{"formula": "monoclinic MgSnPAs", "sg": "#9", "xc": "r²SCAN", "hole mass (harmonic mean over directions) [m_e]": 0.255, "highest zone-centre vibration of the computed cell [cm⁻¹]": 351.7}
{"formula": "Z-phase TaCrN", "case": "(001) biaxial strain, ε = +1.5%", "xc": "PBEsol+DMFT", "calculated band gap [eV]": 0.00}
{"formula": "tetragonal Al2SnTe", "sg": "#122", "xc": "HSE06", "volume [Å³ per atom]": 30.3}
{"formula": "hexagonal Ni2Ge", "sg": "#194", "case": "(11-20) biaxial strain, ε = -1%", "xc": "HSE06", "volume [Å³ per atom]": 11.4}
{"formula": "SrNiSi2", "sg": "R-3m", "xc": "PBEsol", "remark": "without LO-TO splitting", "highest zone-center phonon [cm⁻¹]": 327}
{"formula": "monoclinic Cd3HgZn2Se6", "sg": "#8", "xc": "HSEsol", "volume [Å³ per atom]": 26.0}
{"formula": "monoclinic BaPtAlIn", "sg": "#8", "xc": "SG4", "remark": "doubtful", "density of states within about 0.4 eV of the Fermi level [states/eV per atom]": 0.601}
{"formula": "HgZn5S4Te2", "sg": "Cm", "xc": "r²SCAN", "remark": "doubtful", "hole mass (harmonic mean over directions) [m_e]": 0.368}
{"formula": "Pb4CdTe5", "sg": "I4/m", "xc": "PET-OMat-S (machine-learned potential)", "formation energy [eV per atom]": -0.38}
{"formula": "monoclinic SnPbSi2O8", "sg": "#10", "xc": "PBEsol", "remark": "without LO-TO splitting", "highest zone-center phonon [cm⁻¹]": 854}
{"formula": "trigonal LaZrPd2Sb2", "sg": "#164", "xc": "PBEsol", "elastic constant C33 [GPa]": 120.3, "elastic constant C44 [GPa]": 39.86, "Poisson's ratio (Hill average)": 0.329, "longitudinal speed of sound in a polycrystal [km/s]": 4.245, "transverse speed of sound in a polycrystal [km/s]": 2.141, "elastic Debye temperature [K]": 255.6}
{"formula": "LN-type ZnTiO3", "case": "[0001] axis strained uniaxially by -3%", "xc": "r²SCAN", "calculated smallest direct gap [eV]": 3.341, "measured": "unstrained ZnTiO3 (R-3): band gap = 3.06 eV"}